compound & symmetry & method & CIELAB lightness L* & a* value & CIELAB yellow-blue coordinate b* & CIE 1976 a,b chroma \\
\hline
ScMgNiGa & F$\bar{4}$3m, No. 216 & r2SCAN & 68 & 2 & 2 & 3 \\
AuSn2P & R3m & r2SCAN & 89 & 0.00 & 2 & 2 \\
Zn$_4$GaSn & F$\bar{4}$3m, No. 216 & r2SCAN & 96 & 0.00 & 0.00 & 0.00 \\
ordered ZnGa$_{0.5}$Al$_{0.5}$ & P4/mmm, No. 123 & r2SCAN & 94 & -2 & -1 & 3 \\
Y$_2$Pd$_3$ZnSn$_4$ & P$\bar{4}$m2, No. 115 & r2SCAN & 76 & 1 & 3 & 3 \\
MnSbS$_2$ & R$\bar{3}$m, No. 166 & r2SCAN & 76 & 1 & 4 & 4 \\
MgPt$_7$Ge$_2$ & I4/mmm, No. 139 & r2SCAN & 83 & -1 & 2 & 2 \\
ThGeS & I4/mmm & r2SCAN & 68 & 0.00 & 1 & 1 \\
LaY$_4$P$_5$ & Immm, No. 71 & r2SCAN & 65 & 2 & 0.00 & 2 \\
Sc$_3$Ru$_2$Ge$_3$ & Cmcm, No. 63 & r2SCAN & 73 & -3 & -1 & 3 \\
V$_2$Ir$_5$Pd & Amm2, No. 38 & r2SCAN & 85 & 0.00 & -2 & 2 \\
In$_4$As$_3$Te & I$\bar{4}$2m, No. 121 & r2SCAN+rVV10 & 62 & -4 & -8 & 9 \\
Hf2TaPt9 & P4/mmm & r2SCAN & 78 & 3 & -4 & 5 \\
Ca$_2$MgIr$_3$Ge$_4$ & P$\bar{4}$m2, No. 115 & r2SCAN & 77 & 5 & 6 & 8 \\
SrYGe$_3$ & Cmcm, No. 63 & r2SCAN & 71 & 2 & 2 & 3 \\
Sc$_6$GeSi$_2$S$_3$ & C2/m, No. 12 & r2SCAN & 72 & -1 & 6 & 6 \\
Y$_6$RhPd$_2$ & Immm, No. 71 & r2SCAN & 79 & -2 & 6 & 6 \\
Li$_2$Mg$_3$Pt$_2$Ga & P$\bar{4}$m2, No. 115 & r2SCAN & 89 & -2 & 21 & 22 \\
Zr$_4$In$_2$CP & P$\bar{3}$m1, No. 164 & r2SCAN & 76 & -2 & 1 & 2 \\
CaMg$_3$Bi$_3$ & R$\bar{3}$, No. 148 & r2SCAN+rVV10 & 60 & -4 & -16 & 16 \\
VWRuPt & Pmmm & r2SCAN & 83 & 0.00 & 2 & 2 \\
Ti$_6$MoRu$_5$ & Immm, No. 71 & r2SCAN & 83 & -2 & 2 & 3 \\
SrCa2PdPt6B2 & R-3m & r2SCAN & 80 & 3 & 6 & 6 \\
Y$_2$AgGe$_2$ & P4/mbm, No. 127 & r2SCAN & 71 & 0.00 & -3 & 3 \\